Simulation summary

r²SCAN+rVV10 run on C3Sc4 (I-43d, #220), Sb replacing Sc, 1 in 16 finished: calculated largest E_g near the Fermi energy = 0.815 eV, calculated energy of the lowest unoccupied state relative to the highest occupied state = 0.815 eV
rev-vdW-DF2 run on Ta2NbSb (P42/mmc), neutral Nb vacancy, 32-atom cell finished: density of states within about 0.4 eV of the Fermi energy = 0.634 states/eV per atom
PBEsol+DMFT run on Ca2MnP3Pd7 (I-4m2, #119), neutral P self-interstitial, 26-atom cell finished: maximum dynamically screened moment of a d shell in the paramagnetic state = 4.161 μ_B, largest equal-time local magnetic moment of any d shell = 4.227 μ_B
PBEsol run on Pb5CdS6 (C2/m), (010) surface, 12.3 Å film finished: VBM depth below vacuum = 4.62 eV
PET-OMat-S (machine-learned potential) run on Al3As2P (P6_3mc, #186), Si replacing As (site 1 of 2), 1 in 16 finished: substitution energy = 1.81 eV
vdW-DF3-opt2 run on (001) NbSnTi2 surface (Cmcm, #63), 9.4 Å film (remark: doubtful: it includes the strain energy of another functional's geometry) finished: specific surface energy = 1.94 J m⁻²
r2SCAN run on Fe3B (Pnma), (010) surface, 9.8 Å film finished: net magnetic moment μ = 1.89 μB/atom
BEEF-vdW run on KS2Yb, thin (11-20)-oriented layer, about 8 Å thick, with Cs for the outermost K (remark: 4f levels left out) finished: electron affinity (EA) = 2.12 eV